compound & symmetry & system & method & remark & result & measured \\
\hline
Ba4Si2N4Br2ICl & P1 & - & DFT (r2SCAN) & - & formation energy -1.51 eV per atom & - \\
NaIF & I4/mmm, tetragonal & - & hybrid DFT (HSE06) & - & formation energy -1.69 eV per atom & - \\
CdGa$_2$S$_2$Se$_2$ & P1, triclinic & in the MnGa$_2$S$_2$Se$_2$ lattice & DFT (r2SCAN) & - & computed E$_{gap}$ 2.36 eV & unstrained CdGa2S2Se2 (phase not stated): band gap 2.67 eV (300 K, direct, absorption) \\
Cr$_3$Pd$_7$ & C2/m, monoclinic & spin-polarized, FM & DFT-PBEsol & - & average volume per atom 14.1 A^3/atom & - \\
TiAl$_2$ & I4$_1$/amd, tetragonal & biaxially strained by +3% in the (001) plane & TPSS & - & electronic DOS in a window of about ±0.4 eV centered on the Fermi energy 0.473 states/eV per atom & - \\
SnBrCl & Cmmm, orthorhombic & - & rev-vdW-DF2 & - & directionally averaged hole effective mass (harmonic mean) 0.788 m0 & - \\
Pt$_2$Ni$_3$Si$_4$ & P3m1, trigonal & - & DFT (r2SCAN) & - & average volume per atom 13.9 A^3/atom & - \\
Ru$_3$Ni & P4/mmm, tetragonal & - & DFT (r2SCAN) & - & average volume per atom 12.8 A^3/atom & - \\
RbPbGeO$_3$F & P$\bar{6}$m2, hexagonal & - & hybrid DFT (HSE06) & - & computed minimum direct band gap 4.370 eV & - \\
ZrSnPt2S8 & C2/m & - & DFT-PBEsol & - & computed E$_{gap}$ 0.49 eV & - \\
high tridymite (silicon dioxide) & - & sheared by +2.4% between the [1$\bar{1}$00] and [0001] axes & Vashishta (force field) & - & strain energy E$_s$ 0.632 meV per atom; shear stress τ 0.493 GPa & - \\
ordered Ga$_{0.2}$Al$_{0.8}$As & I$\bar{4}$m2, tetragonal & +1% uniaxial deformation along [110] & DFT-PBEsol & - & average volume per atom 23.0 A^3/atom & - \\
CoCu$_7$ & P$\bar{6}$m2, hexagonal & - & BLYP & - & electronic DOS in a window of about ±0.2 eV centered on the Fermi energy 0.694 states/eV per atom; spin polarisation of the electronic states near the Fermi level -54.95 %; maximum local spin moment 1.154 μB & - \\
Pb$_2$Sn$_2$MgTe$_5$ & R3m, rhombohedral & - & PET-OMat-S (machine-learned potential) & - & C$_{44}$ 29.26 GPa; ν$_H$ 0.294; v$_L$ (polycrystal) 3.087 km s⁻¹; aggregate shear-wave velocity V$_S$ 1.668 km s⁻¹; Debye temperature from elastic constants 173.3 K & - \\
VCrC & P$\bar{3}$1m, trigonal & - & SevenNet-l3i5 (machine-learned potential) & - & C$_{44}$ 79.08 GPa; ν$_H$ 0.359; v$_L$ (polycrystal) 7.457 km s⁻¹; aggregate shear-wave velocity V$_S$ 3.495 km s⁻¹; Debye temperature from elastic constants 535.5 K & - \\
Sc3RuCoAl3Ga & P-6 & - & SCAN+rVV10 & - & computed E$_{gap}$ 0.00 eV & - \\
carbon ditelluride & Cmce, orthorhombic & under 3 GPa & rVV10 & - & electronic DOS in a window of about ±0.2 eV centered on the Fermi energy 0.133 states/eV per atom & - \\
Np2Te5 & P42/nmc & - & DFT-PBEsol & - & electronic DOS in a window of about ±0.4 eV centered on the Fermi energy 1.974 states/eV per atom; spin polarisation of the electronic states near the Fermi level 87.56 % & - \\
LaFe4Al8 & I4/mmm & -1.5% biaxial strain in the (001) plane & r2SCAN+rVV10 & doubtful & strain energy E$_s$ 6.174 meV per atom; avg. in-plane stress (+ = tension) -4.311 GPa & - \\
Ta$_6$FeSb$_2$ & P$\bar{6}$2m, hexagonal & - & hybrid DFT (HSE06) & - & lowest optical phonon frequency at Γ (imaginary shown as negative) 51.00 cm^-1 & - \\
Ta$_7$Mo & I4/mmm, tetragonal & - & OFR2 & - & electronic DOS in a window of about ±0.2 eV centered on the Fermi energy 1.223 states/eV per atom & - \\
HfIrGa$_5$ & P4/mmm, tetragonal & - & hybrid DFT (HSE06) & - & average volume per atom 17.0 A^3/atom & - \\
ZrMnNi$_2$ & Pmmm, orthorhombic & - & DFT-PBEsol & not the ground state & average volume per atom 13.2 A^3/atom & - \\
Sr$_2$MgGeN & P2$_1$/m, monoclinic & - & DFT-PBEsol & - & density ρ 4.091 g/cc; average nearest-neighbor distance 2.391 Å; lattice constant a 7.630 Å; cell parameter along the b axis 3.806 Å; unit-cell parameter c 8.378 Å; ∠(a, c) of the conventional cell 107.3 deg & - \\
Hf$_4$FeZn$_3$ & P4/mmm, tetragonal & spin-polarized, FM & HSE12s & doubtful & average volume per atom 18.3 A^3/atom & - \\
CsInCuSe$_2$ & Cmme, orthorhombic & - & GAM & - & computed E$_{gap}$ 0.00 eV & - \\
Lu2TeS & R3m & - & DFT-PBEsol & without LO-TO splitting & highest Γ-point phonon frequency 314 cm^-1 & - \\
C$_{16}$H$_8$Br$_8$GaS$_4$Se$_8$ & C2/c, monoclinic & +1% uniaxial deformation along [001] & r2SCAN+D3(BJ) & - & electronic DOS in a window of about ±0.4 eV centered on the Fermi energy 0.068 states/eV per atom & - \\
KLuTe2 & P63/mmc & - & DFT-PBEsol & - & formation energy -1.31 eV per atom & - \\
RhCo2Pt2 & C2/m & - & DFT (r2SCAN) & - & density ρ 14.98 g/cc; average nearest-neighbor distance 2.609 Å; lattice constant a 8.405 Å; cell parameter along the b axis 3.825 Å; unit-cell parameter c 5.949 Å; ∠(a, c) of the conventional cell 134.9 deg & - \\
TiVCSi & P$\bar{3}$m1, trigonal & -2.4% strain along [0001], no Poisson relaxation & DFT (r2SCAN) & - & computed E$_{gap}$ 0.00 eV & - \\
Ga$_2$Al$_6$P$_6$BiSb & Cm, monoclinic & - & GFN1-xTB (tight binding) & - & average volume per atom 23.7 A^3/atom & - \\